ωB97X-D3(BJ) gives gaseous BaCl2 (name: barium dichloride) a zero-point energy of 0.039 eV.